Simulation summary

1. amorphous HfO2 with 6.7 OH per nm², surface O atom (bonded to 2 H and Hf; donating an H bond to Cl, donating an H bond to O; 0.1 Å below the adsorbate-free surface's top heavy atom) beside intact adsorbed SiCl2, coverage 0.84 per nm²: r2SCAN ΔSCF on r2SCAN+rVV10 geometries (remark: its lab check passed, but had no case like this; one small patch, and a learned potential made the glass; a bond of the surface opens) EB(O 1s) (adsorbate-free surface E_vac = 0, calibrated to one experimental line) 537.83 eV, O 1s CLS relative to the substrate component 3.48 eV, O 1s CLS in the initial-state approximation, relative to the substrate peak 1.76 eV, O 1s final-state shift vs. the substrate line 1.72 eV
2. amorphous Al2O3 with 7.2 OH per nm², surface O atom (bonded to 3 Al; accepting an H bond from O; 2.9 Å below the adsorbate-free surface's top heavy atom) beside the adsorbed product of the step O-H* + Si2Cl6 → O-Si(SiCl3)Cl2* + HCl (SiCl3 = trichlorosilyl), coverage 0.90 per nm²: PBEsol ΔSCF on r2SCAN+rVV10 geometries (remark: its lab check passed, but had no case like this; one small patch, and a learned potential made the glass; the surface is metastable, as it has a lower form; the product may have lower forms) EB(O 1s) (adsorbate-free surface E_vac = 0, calibrated to one experimental line) 536.01 eV, O 1s CLS relative to the substrate component -0.03 eV
3. OH-terminated α-cristobalite SiO2(101) bearing 4.9 single Si–OH groups per square nanometer, surface O atom (bonded to Si, and to Sb of the adsorbate; 0.4 Å below the adsorbate-free surface's top heavy atom) beside the adsorbed product of the step O-Sb(NMe2)2* + H2O → O-Sb(NMe2)(OH)* + HNMe2 (earlier: Sb(NMe2)3 binds at O-H and loses NMe2 as HNMe2), surface coverage 0.61 nm⁻²: r2SCAN ΔSCF on r2SCAN+rVV10 geometries (remark: its lab check passed, but had no case like this; the product may have lower forms; less sure, as electrons probably drifted into a level that the hole pulls down) EB(O 1s) (adsorbate-free surface E_vac = 0, calibrated to one experimental line) 537.20 eV, O 1s CLS relative to the substrate component -0.77 eV, O 1s final-state shift vs. the substrate line -0.71 eV
4. Ge(100)-(2×1) slab with one OH at the same end of every dimer in a row and one H at the opposite end, surface O atom (bonded to H, and to Zr of the adsorbate; donating an H bond to Cl; level with the adsorbate-free surface's top heavy atom) beside reacted ZrCl4 (split into Cl3HOZr (with OH from the slab, on O) and Cl (on Ge)), surface coverage 0.78 nm⁻²: PBEsol ΔSCF on r2SCAN+rVV10 geometries (remark: its lab check passed, but had no case like this; other products may be lower) EB(O 1s) (adsorbate-free surface E_vac = 0, calibrated to one experimental line) 535.97 eV